Computed values

LAK on r2SCAN geometries run on amorphous InGaZnO₄ generated with a cooling rate of 3 K/ps, In atom (bonded to 5 O; 3.74 Å from the defect) at an O vacancy (charge +2; the missing O was bonded to 1 In, 1 Ga and 2 Zn; nearest metals Ga at 1.9 Å, In at 2.1 Å, Zn at 2.5 Å, Zn at 2.5 Å and In at 3.7 Å) (remark: such values missed their lab check, which had only other elements; a learned potential made the glass) finished: ¹¹⁵In quadrupolar coupling constant C_Q = -119 MHz
HSE06 on r2SCAN geometries run on In-Ga-Zn oxide (amorphous, 4:2:3 metal atomic ratio), In atom (bonded to 6 O; 3.39 Å from the defect) at an O vacancy (charge +2; the missing O was bonded to 2 In and 2 Ga; nearest metals Ga at 2.3 Å, In at 2.3 Å, Ga at 2.6 Å, In at 2.6 Å and In at 3.4 Å) (remark: such values missed their lab check, which had only other elements; a learned potential made the glass) finished: ¹¹⁵In quadrupolar coupling constant C_Q = 242 MHz